DFT (r2SCAN) predicts that Ta₂Co₂GaSb [I-42d, #122] has a vibrational free energy (50 K) of 36 meV/atom, a vibrational free energy (100 K) of 33 meV/atom, a vibrational free energy (200 K) of 18 meV/atom, a vibrational free energy (298 K) of -8 meV/atom, a vibrational free energy (600 K) of -129 meV/atom and a vibrational free energy (1000 K) of -349 meV/atom.

DFT (r2SCAN) gives ScGaO₃ [C2/c, #15] a highest phonon frequency of 778 cm-1, a highest longitudinal phonon frequency at gamma of 775 cm-1, a mean phonon frequency of 383 cm-1, a Debye temperature of the mean phonon frequency of 735 K, a widest phonon gap of 0 cm-1 and a zero point energy of 71.2 meV/atom.

r²SCAN + SOC gives electron carriers in Na₅Zr₂F₁₃ [C2/m, #12] (remark: The electrons are so heavy that they may hop rather than move in bands, which the calculation assumes) a Seebeck coefficient at 300 K (doping 1e+18 per cm³) of -724 μV/K, a Seebeck coefficient at 300 K (doping 1e+19 per cm³) of -526 μV/K, a Seebeck coefficient at 300 K (doping 1e+20 per cm³) of -329 μV/K and a Seebeck coefficient at 300 K (doping 1e+21 per cm³) of -137 μV/K.

DFT (r2SCAN) predicts that Ga₂AlN₃ [Imm2, #44] (at a temperature of 300 K) has a frequency below which heat is carried in 100 nm grains (50%) of 152 cm-1 and a frequency below which heat is carried in 100 nm grains (90%) of 289 cm-1.

r²SCAN+rVV10 gives K₂SmP₂S₇ [C2, #5] an isochoric specific heat at 298 K of 0.507 J/(g K).

DFT (r2SCAN) gives samsonite (Ag₄MnSb₂S₆) an energy above hull of 17 meV/atom, a cohesive energy of 3.24 eV/atom, a density of 5.42 g/cm³ and a formation energy with spin-orbit coupling of -0.350 eV/atom. Experimentally, Ag4MnSb2S6 (P21/c) has a density of 5.51 g/cm³ (samsonite, directly measured on mineral).

DFT (r2SCAN) gives CaMgSi₂O₆ [C2/c, #15] a nearest neighbours (Si–O) of 1.60 Å, a nearest neighbours (Mg–O) of 1.94 Å and a nearest neighbours (Ca–O) of 2.27 Å.

DFT (r2SCAN) gives AgCuIn₂Sn₂S₈ [Imm2, #44] (remark: signs depend on the cell's orientation) a piezoelectric strain coefficient (d15) of 2.3 pC/N, a piezoelectric strain coefficient (d24) of -4.5 pC/N, a piezoelectric strain coefficient (d31) of 1.4 pC/N, a piezoelectric strain coefficient (d32) of -1.4 pC/N and a piezoelectric strain coefficient (d33) of -0.2 pC/N.

HSE06 + SOC predicts that electron carriers in PbS [Pm-3m, #221] has a Seebeck coefficient at 300 K (doping 1e+18 per cm³) of 40 μV/K, a Seebeck coefficient at 300 K (doping 1e+19 per cm³) of 40 μV/K, a Seebeck coefficient at 300 K (doping 1e+20 per cm³) of 40 μV/K and a Seebeck coefficient at 300 K (doping 1e+21 per cm³) of -11 μV/K.

r²SCAN and HSE06 gives CaRuO3 [Cmcm] a static permittivity of 17.4.

DFT (r2SCAN) predicts that monoclinic TcO₂ (at a temperature of 600 K) has a frequency below which heat is carried (50%) of 103 cm-1 and a frequency below which heat is carried (90%) of 243 cm-1.

r²SCAN + SOC gives electrons in AgZn2GaS4 [I-42m] a Seebeck coefficient at 600 K (doping 1e+18 per cm³) of -374 μV/K, a Seebeck coefficient at 600 K (doping 1e+19 per cm³) of -187 μV/K and a Seebeck coefficient at 600 K (doping 1e+20 per cm³) of -60 μV/K.